When monoclinic ordered GeSe0.5Te0.5 in P2_1/m is calculated with rev-vdW-DF2 (remark: without LO-TO splitting), the top optical phonon is 176 cm-1.